[LAK on r2SCAN geometries] amorphous oxide with a metal composition of In:Ga:Zn = 1:1:4, Zn atom (bonded to 4 O; to 5 O without the defect; 2.85 Å from the defect) at interstitial H (charge -1; as a hydroxyl; nearest metals Zn at 2.5 Å, In at 2.6 Å, Zn at 2.9 Å, In at 2.9 Å and Zn at 3.4 Å) (remark: such values missed their lab check; a learned potential made the glass; metals trap two of the electrons, and in HSE06 such forms are almost never as stable as charge +1; includes a lasting rearrangement of the glass): quadrupole coupling C_Q of ⁶⁷Zn = -33.3 MHz
[r2SCAN+rVV10] Si(100)-(2×1), with one Cl on each dimer atom, etch step (*Si)2(*SiCl)SiCl → the surface without it + SiCl2(g) (SiCl2 leaving, with its neighbour's Cl; doped with P; P in place of a subsurface Si, two bonds from the site), 1.18 nm² cell (remark: a state is metallic, and so sensitive to the k-mesh; its k-points omit Γ, so the gap may be too wide): calculated gap of the thin slab with its surface states (before the step) = 0.00 eV
[HSE06 on r2SCAN geometries] interstitial Fe solute atom in organically modified silicate glass (SiCOH) with two methyl groups to every three Si, charge +2, Fermi level at mid-gap, mean over cells' lowest sites (remark: not checked against measurements; the glass is a bond-switching model): solution energy (against a free Fe atom) = -0.62 eV
[DFT-r2SCAN] As dangling bond (backed by one As, one Ga and one In) with added SH near the interface of Al2O3 on As-terminated In0.5Ga0.5As(001), 0.9 Å into the In0.5Ga0.5As from interface 1, the upper As-terminated (001) face of In0.5Ga0.5As against Al2O3 (remark: one site in one model; shallow levels aren't counted; a lower structure may be missing; the passivant also bonds to other atoms): stable charge across the gap of In0.5Ga0.5As = 0.00 e